elementary step MoO2F* → MoO2* + F* on C-covered Mo(110) with 7.1 preadsorbed C atoms per nm², 1.12 nm² cell; RPBE//rev-vdW-DF2 (remark: the surface itself rearranges; the layer rearranges into a higher form than its reference, and a lower one may exist; the layer has a lower arrangement that the search missed; the barrier may be too high, as the path starts above the reactants' lowest state; the search may have missed a lower arrangement of the layer; may include a further rebuilding of the surface; DFT didn't follow the whole path); reverse activation energy relative to the separately adsorbed products: 1.93 eV
O2_ads → 2 O_ads on Ru(0001) (preadsorbed Cp, 1.9 nm⁻²), 1.59 nm² cell; rev-vdW-DF2 (remark: this method missed its lab check on clean surfaces' barriers; the saddle is mainly another motion than the bond's breaking); reverse activation energy relative to the separately adsorbed products: 3.79 eV
the reaction SiI4* → SiI3* + I* on Si-terminated tetragonal MoSi2(112) precovered with 7.3 Si per nm², 1.24 nm² cell; rev-vdW-DF2 (remark: this method missed its lab check on clean surfaces' barriers; the surface itself rearranges; the layer rearranges into a lower form than its reference; the search may have missed a lower arrangement of the layer); reverse activation energy relative to the separately adsorbed products: 1.61 eV
reaction HCl* → Cl* + H* on Si-terminated C54-TiSi2(111) precovered with 7.3 Cl per nm², 1.36 nm² cell; RPBE//rev-vdW-DF2 (remark: the surface itself rearranges; an adsorbed state may be short-lived; the layer has a lower arrangement that the search missed; counts from the reactant's rearranged layer; the top may be too high, as its layer is in a higher form than the reactant's; may include a further rebuilding of the surface); reverse activation energy relative to the separately adsorbed products: 0.88 eV
splitting of chemisorbed HF into fluorine and hydrogen adatoms on Ir(111) pre-covered by fluorine at 13.6 atoms/nm², 1.03 nm² cell; RPBE//rev-vdW-DF2 (remark: only an estimate, as no saddle converged; a reactant or product has no intact minimum); reverse activation energy relative to the separately adsorbed products: 1.08 eV; E_TS relative to the gas-phase reactant: 1.62 eV; ΔE_a,app (covered − clean), with gas-phase reference states: 0.88 eV
the reaction O3* → O2* + O* on Rh(111) precovered with 6.0 O per nm², 1.01 nm² cell; optB88-vdW//rev-vdW-DF2 (remark: the same calculation in rev-vdW-DF2 missed its lab check on clean surfaces' barriers); reverse activation energy relative to the separately adsorbed products: 2.07 eV; E_TS relative to the gas-phase reactant: -2.30 eV
reaction NiCl* → Ni* + Cl* on Al/Ni-terminated NiAl(110) precovered with 6.4 CH per nm², 0.94 nm² cell; optB88-vdW//rev-vdW-DF2 (remark: the same calculation in rev-vdW-DF2 missed its lab check on clean surfaces' barriers; the layer rearranges into a lower form than its reference; the surface itself rearranges; the layer has a lower arrangement that the search missed; counts from the reactant's rearranged layer); reverse activation energy relative to the separately adsorbed products: 0.57 eV
reaction CHC* → CH* + C* on Co/Si-terminated CoSi(100) precovered with 12.8 Si per nm², 1.17 nm² cell; optB88-vdW//rev-vdW-DF2 (remark: the same calculation in rev-vdW-DF2 missed its lab check on clean surfaces' barriers; the surface itself rearranges; the barrier may be too high, as the path starts above the reactants' lowest state; the products may have a lower form, or attract); reverse activation energy relative to the separately adsorbed products: 0.78 eV